formula & space group & system & functional & remark & workfunction [eV] \\
\hline
trigonal BaYZn$_2$Ge$_2$ (11$\bar{2}$0) & #164 & 6.4 Å thick film & rev-vdW-DF2 & - & 3.79 \\
cubic RuRhZnSn (110) & #216 & 6.5 Å thick film & r2SCAN+rVV10 & - & 4.72 \\
hexagonal MnRhAs (11$\bar{2}$0) & #186 & 8.1 Å thick film & MS1 & - & 4.59 \\
rhombohedral Y$_4$RuCu$_2$Zn (11$\bar{2}$0) & #166 & 4.9 Å thick film & DFT-PBEsol & - & 3.00 \\
tetragonal Fe$_5$PtPd$_3$Ni (110) & #99 & 5.6 Å thick film & DFT-r2SCAN & - & 4.60 \\
hexagonal Zr$_2$Si (10$\bar{1}$0) & #189 & 6.3 Å thick film & DFT-r2SCAN & - & 3.71 \\
YZr$_2$Ga & - & (110)-oriented film, around 8 Å in thickness, indices relative to the ordered structure's axes, outermost Zr exchanged for Hf & DFT-r2SCAN & - & 3.25 \\
rhombohedral La$_2$SbSe (11$\bar{2}$0) & #166 & 6.6 Å thick film & r2SCAN+SOC & - & 3.08 \\
orthorhombic La$_2$Al$_2$Ge (100) & #63 & 8.2 Å thick film & r2SCAN+SOC & doubtful: the cells may differ in a second way, such as a distortion that only some of them made, so their differences needn't come from the stated change & 3.20 \\
WPt3Ni & C2/c & (001) surface, 8.8 Å film & WC & - & 5.27 \\
tetragonal Fe$_2$Ni$_3$Cu (101) & #123 & 12.1 Å thick film & DFT-r2SCAN & - & 4.30 \\
tetragonal Ba$_2$SrCa (110) & #99 & 13.5 Å thick film & HISS+SOC & - & 2.58 \\
Ti3Mo2Pt & P4/mmm & (110) surface, 4.4 Å film & DFT-HSE06 & - & 4.38 \\
Ba2Ag & Pnma & (010) surface, 7.1 Å film & DFT-PBEsol & - & 2.55 \\
TaMo$_2$S$_6$ & - & neutral V$_{\mathrm{S}}$ defect (next to 2 Mo and 1 Ta) in a sheet, periodic cell with 27 atoms & DFT-r2SCAN & - & 5.70 \\
tetragonal SrCa$_2$Au$_3$ (101) & #123 & 6.9 Å thick film & DFT-HSE06 & doubtful & 3.06 \\
tetragonal SrAgIn$_2$Sn (100) & #107 & 4.6 Å thick film & DFT-HSE06 & - & 3.88 \\
trigonal Co$_2$NiCu$_3$ (11$\bar{2}$0) & #156 & 7.4 Å thick film & DFT-r2SCAN & - & 4.38 \\
rutile-type PdF$_2$ (001) & #136 & 6.9 Å thick film & WC & - & 5.51 \\
tetragonal AgZnGa (110) & #107 & 12.2 Å thick film & optB86b-vdW & - & 4.38 \\
tetragonal Sc$_4$Ru$_3$Si (110) & #123 & 6.9 Å thick film & r2SCAN+SOC & - & 4.25 \\
Zr4NiGa & P4/mcc & (101) surface, 8.2 Å film & r2SCAN-L & - & 3.54 \\
cubic AuBiAs (001) & #198 & 9.8 Å thick film & DFT-PBEsol & - & 4.22 \\
tetragonal MnAgAl$_2$ (110) & #123 & 9.8 Å thick film & DFT-HSE06 & - & 4.55 \\
tetragonal MnPt$_4$Ni$_5$ (110) & #83 & 8.4 Å thick film & vdW-DF-cx & - & 4.62 \\
rhombohedral Ni$_2$AuSn$_2$Sb$_2$ (10$\bar{1}$1) & #166 & 11.0 Å thick film & DFT-r2SCAN & - & 4.42 \\
orthorhombic Ti$_2$VSi$_3$ (010) & #38 & 5.6 Å thick film & DFT-PBEsol & - & 4.58 \\
dhcp FeH (11$\bar{2}$0) & #194 & 6.5 Å thick film & HISS & - & 3.62 \\
orthorhombic TiVO$_4$ (110) & #51 & 5.3 Å thick film & DFT-PBEsol & - & 4.83 \\
MnPtCuAl & - & (110)-oriented film, ~11 Å thick, outermost Al replaced by Ga & HISS & - & 4.59 \\
TiCoAs & Pnma & (010) surface, 7.3 Å film & r2SCAN+rVV10 & - & 4.42 \\
Ti$_2$Co & - & (001)-oriented film, roughly 10 Å in thickness, a {100} face of the cubic parent, outermost titanium substituted with zirconium & DFT-PBEsol & - & 4.04 \\